Calculated properties

## MgAsP (Pna21)
vdW-DF-cx results
remark: doubtful: it includes the strain energy of another functional's geometry
formation energy referenced to the Pna21 phases of MgP2 and MgAs2: 28.98 meV/atom